1. bare InP(001)(2×4) mixed-dimer surface, neutral N atom on P's site, 2.77 nm² surface cell: r2SCAN+rVV10 (remark: this method missed its lab check) segregation energy from the seventh atomic layer to the third atomic layer (negative if favourable) -0.26 eV, segregation energy from the seventh atomic layer to the fifth atomic layer (negative if favourable) -0.16 eV